HSE12s predicts that Ti2HfBi intermetallic (space group P4/mmm) (keeping the Ti2TaBi lattice) has a density of states N(E) averaged over approximately EF ± 0.2 eV of 0.729 states/eV per atom and a mean Fermi speed of 3.293 10⁵ m/s.
r2SCAN predicts that CaIr2Al3 intermetallic (space group P4/mmm) (remark: without LO-TO splitting) has a highest phonon wavenumber at q = 0 (without LO–TO splitting) of 415 cm^-1.